β-trisilicon tetranitride (P63/m), C_N defect, 2c (on the threefold axis) N site, charge +1, C relaxed off the site; DFT-HSE06; on-site spring constant k_min of carbon in the most compliant direction 15.3 eV/Å²; C self-force constant in the principal direction of intermediate stiffness 30.0 eV/Å²; largest eigenvalue of the on-site force-constant matrix of C 30.0 eV/Å²